Calculated properties

SiH4 adsorbate on non-crystalline SiO2 with an areal density of 4.1 Si-CH3 groups per nm², not dissociated, surface concentration 0.69E14 cm-2 | HSE06-D3//r²SCAN+rVV10 (remark: not checked against measurements; one small patch, and a learned potential made the glass) | energy of adsorption, negative when adsorption is favorable: -0.40 eV
AlMe3 adsorbed on bare Si(111), with adatoms and rest atoms (2×2), coverage 0.65 per nm², intact | r²SCAN+rVV10 (remark: this method missed its lab check; counts from the monomer, though the vapour can be largely dimers; at best metastable, as a reacted form is lower in r2SCAN+rVV10) | energy of adsorption, negative when adsorption is favorable: -1.14 eV
SiH3 adsorbate on non-crystalline Al2O3 with an areal density of 7.2 OH groups per nm², not dissociated, surface concentration 0.90E14 cm-2 | rev-vdW-DF2//r²SCAN+rVV10 (remark: not checked against measurements; one small patch, and a learned potential made the glass; the surface is metastable, as it has a lower form) | energy of adsorption, negative when adsorption is favorable: -0.64 eV